HISS predicts that O vacancy close to the Ge(001)/HfO2 interface (0.4 Å into the amorphous HfO2 from interface 1, the upper (001) face of Ge against HfO2, at a site bonded to 2 Ge + 1 Hf) (remark: one site in one model; a metastable level in HSE06; includes a wider rearrangement of the stack; the same calculation in HSE06 missed its lab check) has an energy of the -1/-2 charge transition level above the valence-band maximum of germanium of 0.86 eV.